| Compound | Space group | System | Theory | Remark | Result |
|---|---|---|---|---|---|
| VNiGa | #194 | - | r2SCAN | - | electronic density of states near the Fermi level (within about 0.2 eV) 0.947 states/eV per atom |
| CaMg2Bi2 | Fmmm | - | HSE06 | - | calculated VBM–CBM gap 0.16 eV |
| TaW3S3Se5 | P1 | Re substituting for W (next to 1 S and 5 Se), 1 in 6 | MS-B86bl | doubtful: it includes the strain energy of another functional's geometry | substitutional energy 1.08 eV |
| Ta3Nb3Pt2 | #155 | neutral Pt-on-Nb antisite defect, 32-atom supercell, referenced to the pure elements | PBEsol | - | defect formation energy -0.53 eV |